Computed values

nickel disilicide (NiSi2) (#225), rhodium diffusion by exchange with a vacancy, Ni-substitutional, in a pair with V_Ni, rich limits at Δμi = 0 or zero vacancy formation energy, whichever is reached first, without other compounds / PBEsol on r²SCAN geometries (remark: the same calculation in r2SCAN missed its lab check; an upper bound; diffusion in real samples may be far faster) / Ea for diffusion, equilibrium cv, Ni-rich 6.20 eV / Ea for diffusion, equilibrium cv, Si-rich 4.84 eV
divanadium nitride (V2N) (#162), zinc diffusion by exchange with a vacancy, at a V lattice site with a paired V vacancy, rich limits bounded by the pure elements or by spontaneously forming vacancies, no competing compounds included / RPBE on r²SCAN geometries (remark: the same calculation in r2SCAN missed its lab check; a structure wasn't relaxed in its final electronic state; diffusion in real samples may be far faster) / Ea for diffusion, equilibrium cv, V-rich 4.85 eV / Ea for diffusion, equilibrium cv, N-rich 3.57 eV
MoP (P-6m2), Rh migration by the vacancy mechanism, on P's site, paired with a vacancy of P, rich limits set by the pure elements or spontaneous vacancies, ignoring other compounds / optB86b-vdW on r²SCAN geometries (remark: the same calculation in r2SCAN missed its lab check; an upper bound; diffusion in real samples may be far faster) / Ea for diffusion, equilibrium cv, Mo-rich 3.29 eV / Ea for diffusion, equilibrium cv, P-rich 4.66 eV
Ti2AlC (titanium aluminum carbide) (#194), niobium diffusion by exchange with a vacancy, substituting for Al, as a complex with a vacant Al site / RPBE on r²SCAN geometries (remark: the same calculation in r2SCAN missed its lab check; an upper bound; diffusion in real samples may be far faster) / diffusion activation energy at the equilibrium vacancy concentration, bulk Al reference 3.33 eV